Computed values

Calculations on a freestanding 0.46-nm-thick (10-10)-oriented thin film of Al3Ir in P6_3/mmc (4 atomic planes, top and bottom surfaces terminated by aluminum) with r2SCAN (remark: partly reconstructed from the ideal cut) yield a relaxed interlayer distance between layers 1 and 2 from the top of 1.180 Å, a relaxed interlayer distance between layers 2 and 3 from the top of 1.220 Å and a relaxed interlayer distance between layers 3 and 4 from the top of 1.180 Å.

With r2SCAN, we obtain for a freestanding 1.16-nm-thick (111)-oriented thin film of TiAl in P4/mmm (5-atomic-layer film, indexed in the four-atom cell setting) (remark: magnetic here, unlike the bulk, perhaps spuriously) a relaxed interlayer distance between layers 1 and 2 from the top of 2.305 Å, a relaxed interlayer distance between layers 2 and 3 from the top of 2.314 Å and a relaxed interlayer distance between layers 3 and 4 from the top of 2.314 Å.

With r2SCAN, we obtain for a freestanding 1.87-nm-thick (01-11)-oriented thin film of Ta2N in P-3m1 (24 atomic planes, both surfaces ending in Ta 0.18 Å above the adjacent N plane as cut) a relaxed interlayer distance between layers 1 and 2 from the top (negative because their order is reversed) of -0.117 Å, a relaxed interlayer distance between layers 2 and 3 from the top of 0.355 Å and a relaxed interlayer distance between layers 3 and 4 from the top of 1.975 Å.

With r2SCAN, we obtain for a freestanding 2.93-nm-thick (100)-oriented thin film of HfN in Fm-3m (thickness of 13 atomic planes) a relaxed interlayer distance between layers 1 and 2 from the top of 2.236 Å, a relaxed interlayer distance between layers 2 and 3 from the top of 2.257 Å and a relaxed interlayer distance between layers 3 and 4 from the top of 2.252 Å.